DFT results

Task: estimate the PBEsol+D3 result for the (010) surface of Sb$_{4}$Se$_{3}$Te$_{3}$ (space group C2/m) (6.2 Å film) (remark: doubtful: it includes the strain energy of another functional's geometry).
Answer: γ$_{surf}$ 0.66 J/m²

Q: What does rev-vdW-DF2 give for a neutral Mo-on-Se antisite (site 2 of 3) in TaMoSe3Te (space group P3m1) (24-atom cell)?
A: The mean outward NN displacement Δr around the defect is -0.204 Å and the maximum change in position of a host atom is 0.206 Å.

Q: What does r²SCAN give for the (11-20) surface of CoNiSi4 (space group R-3m) (5.7 Å film)?
A: The calculated band-gap energy is 0.00 eV.

Task: estimate the GGA-PBEsol result for ZrHfCs$_{4}$IBr$_{11}$ (space group Cm).
Answer: mean shortest distance from I to any other atom 2.849 Å and mean shortest distance from Br to any other atom 2.610 Å

Q: What does GGA-PBE give for the (010) surface of GaInN$_{2}$ (space group Pmc2$_{1}$) (5.9 Å film)?
A: The γ$_{surf}$ is 1.27 J/m².

Task: estimate the PBE0@PBE result for a 2D sheet of SiH (space group P$\bar{3}$m1) (2 layers) (remark: doubtful: differences from other cells or methods may come from unequal k-meshes, smearings or other settings).
Answer: calculated band-gap energy 3.54 eV

Task: estimate the r2SCAN+rVV10 result for B$_{4}$N$_{3}$P (space group Cm).
Answer: calculated widest DOS gap near the Fermi level E$_{F}$ 1.023 eV and calculated HOMO-LUMO gap 1.023 eV

Task: estimate the SevenNet-l3i5 (machine-learned potential) result for the (10$\bar{1}$0) surface of TaHf$_{2}$C$_{3}$ (space group P$\bar{3}$m1) (11.1 Å film).
Answer: γ$_{surf}$ 3.40 J/m²